Calculated properties

[PBEsol ΔSCF on r2SCAN+rVV10 geometries] F-terminated monoclinic HfO2(001) (7.6 bridging F/nm²), F atom (bonded to B) of intact adsorbed BF3, coverage 0.95 per nm² (remark: not checked against measurements; one of several forms of this termination; the surface is metastable, as it has a lower form): core-level F 1s binding-energy shift (relative to F bonded to B in gaseous BF3) = -2.83 eV